DFT results

Task: estimate the optB88-vdW on rev-vdW-DF2 geometries result for an ordered monolayer of the carboxylic acid C5H10O2 (R-COOH → RCOO* + ½ H2, R = butyl) on bare Pt(111) (4.28 molecules per nm², 2 per cell) (remark: this kind of calculation missed its lab check; such changes were mostly too negative; noisy by about 0.05 eV).
Answer: overlayer-induced change in work function ΔW -1.88 eV

Task: estimate the optB88-vdW on rev-vdW-DF2 geometries result for an ordered monolayer of the thiol C8H18S (R-SH → RS* + ½ H2, R = octyl) on bare CoSi2(111), ending in a Si-Co-Si trilayer (4.1 molecules per nm², 2 per cell) (remark: this kind of calculation missed its lab check; such changes were mostly too negative; noisy by about 0.05 eV).
Answer: overlayer-induced change in work function ΔW -1.75 eV

Q: What does optB88-vdW on rev-vdW-DF2 geometries give for an ordered monolayer of the sulfonic acid C6H6O3S (R-SO3H → RSO3* + ½ H2, R = phenyl) on bare Co(0001) (3.81 molecules per nm², 2 per cell) (remark: this kind of calculation missed its lab check; such changes were mostly too negative; noisy by about 0.05 eV)?
A: The overlayer-induced change in work function ΔW is -2.59 eV.

Q: What does r2SCAN+rVV10 on rev-vdW-DF2 geometries give for an ordered monolayer of the phosphonic acid C12H11O3P (R-PO(OH)2 → RPO3H* + ½ H2, R = biphenyl-4-yl) on Cu(100) (clean surface) (3.94 molecules/nm², 2 per cell) (remark: this kind of calculation missed its lab check; such changes were mostly too negative)?
A: The overlayer-induced change in work function ΔW is -1.41 eV.

Task: estimate the BEEF-vdW on rev-vdW-DF2 geometries result for an ordered monolayer of C6H6O (R-OH → RO* + H*, R = phenyl, H* on a surface anion) on bare rutile TiO2(110) (2.61 molecules per nm², 1 per cell) (remark: this kind of calculation missed its lab check; sensitive to the slab's thickness; such changes were mostly too negative).
Answer: ΔΦ (vacuum level shift, no band bending) -1.03 eV

Task: estimate the r2SCAN+rVV10 on rev-vdW-DF2 geometries result for an ordered monolayer of the amine C12H27N (R-NH2 → RNH2*, R = dodecyl) on bare rutile GeO2(110) (2.8 molecules per nm², 1 per cell) (remark: this kind of calculation missed its lab check; sensitive to the slab's thickness; such changes were mostly too negative).
Answer: ΔΦ (vacuum level shift, no band bending) -2.82 eV

Task: estimate the BEEF-vdW on rev-vdW-DF2 geometries result for an ordered monolayer of the carboxylic acid C12H25NO2 (R-COOH → RCOO* + H*, R = 11-aminoundecyl, H* on a surface anion) on bare SnO2(110) in the rutile structure (3.11 molecules/nm², 2 per cell) (remark: this kind of calculation missed its lab check; sensitive to the slab's thickness; such changes were mostly too negative).
Answer: ΔΦ (vacuum level shift, no band bending) -2.40 eV

Q: What does r2SCAN+rVV10 on rev-vdW-DF2 geometries give for an ordered monolayer of the alkene C20H40 (Si-H* + R-CH=CH2 → Si-CH2CH2R*, R = octadecyl) on (110) face of Si with one Si–H bond per top-layer atom (3.19 molecules/nm², 2 per cell) (remark: this kind of calculation missed its lab check; such changes were mostly too negative)?
A: The ΔΦ (vacuum level shift, no band bending) is -0.55 eV.

Q: What does r2SCAN+rVV10 on rev-vdW-DF2 geometries give for an ordered monolayer of the carboxylic acid C7HF5O2 (R-COOH → RCOO* + ½ H2, R = pentafluorophenyl) on W(110) (clean surface) (3.54 molecules/nm², 2 per cell) (remark: this kind of calculation missed its lab check; such changes were mostly too negative; a carboxylate has bent over, and binds through its carbon too)?
A: The overlayer-induced change in work function ΔW is -0.23 eV.

Q: What does BEEF-vdW on rev-vdW-DF2 geometries give for an ordered monolayer of the phosphonic acid C11H25O4P (R-PO(OH)2 → RPO3H* + ½ H2, R = 11-hydroxyundecyl) on Ag(111) (clean surface) (3.47 molecules/nm², 1 per cell) (remark: this kind of calculation missed its lab check; such changes were mostly too negative)?
A: The overlayer-induced change in work function ΔW is 0.09 eV.

Task: estimate the rev-vdW-DF2 result for an ordered monolayer of the carboxylic acid C13H10O2 (R-COOH → RCOO* + H*, R = biphenyl-4-yl, H* on a surface anion) on bare wurtzite ZnO(10-10) (2.39 molecules per nm², 2 per cell) (remark: this kind of calculation missed its lab check; such changes were mostly too negative).
Answer: ΔΦ (vacuum level shift, no band bending) -0.89 eV

Q: What does rev-vdW-DF2 give for an ordered monolayer of the carboxylic acid C19H38O2 (R-COOH → RCOO* + ½ H2, R = octadecyl) on clean RuAl(110) surface (3.99 molecules/nm², 1 per cell) (remark: this kind of calculation missed its lab check; r2SCAN+rVV10's magnetism here may be an artefact; such changes were mostly too negative)?
A: The overlayer-induced change in work function ΔW is -1.44 eV.